According to DFT (r2SCAN), Cu2BeGeSe4 [I-42m, tetragonal] has an incompressibility of 72 GPa.
In experiments on PdS (P42/m), the band gap is 1.6 eV. At the hybrid DFT (HSE06) level, vysotskite (PdS) [P42/m, tetragonal] shows a calculated minimum direct band gap of 1.06 eV.